Computed values

tetragonal calcium borohydride (space group P-4n2, No. 118) by r²SCAN => crystallographic density Dx 0.93 g/cm³, energy above the convex hull of competing phases 34 meV atom⁻¹, E_coh 3.38 eV/atom [experiment: Ca(BH4)2 (phase not stated): density 1.069 g/cm³]
monoclinic RuW2Si3 (space group P21, No. 4) by r²SCAN => crystallographic density Dx 11.00 g/cm³, energy above the convex hull of competing phases 73 meV atom⁻¹, E_coh 6.34 eV/atom, DOS at the Fermi level 0.49 per eV per atom
Co7Pd (space group Fm-3m) by r²SCAN => crystallographic density Dx 9.40 g/cm³, energy above the convex hull of competing phases 62 meV atom⁻¹, E_coh 4.59 eV/atom, DOS at the Fermi level 0.78 per eV per atom
triclinic Al2GeSiTe6 (space group P1, No. 1) by r2SCAN+rVV10 => crystallographic density Dx 4.66 g/cm³, energy above the convex hull of competing phases 52 meV atom⁻¹, E_coh 3.40 eV/atom
In8GeTe14 (space group P2221) by r2SCAN+rVV10 => crystallographic density Dx 5.63 g/cm³, E_coh 2.97 eV/atom
triclinic NbMnP2O6 (space group P1, No. 1) by r2SCAN+U+rVV10 => crystallographic density Dx 3.97 g/cm³, energy above the convex hull of competing phases 253 meV atom⁻¹
YAl3Se6 (space group P1) by r2SCAN+rVV10 => crystallographic density Dx 4.11 g/cm³, energy above the convex hull of competing phases 18 meV atom⁻¹, E_coh 4.46 eV/atom
trigonal ZnAuTi2Sb3 (space group P3m1, No. 156) by r2SCAN+rVV10 => crystallographic density Dx 7.95 g/cm³, energy above the convex hull of competing phases 78 meV atom⁻¹, E_coh 3.73 eV/atom, DOS at the Fermi level 0.49 per eV per atom